Formula; Symmetry; System; Theory; Ionization potential [eV]
ordered Ga0.25Al0.75As0.75Sb0.25(010) surface; Cm; slab thickness = 10.2 Å; PBE+D3(BJ); 5.09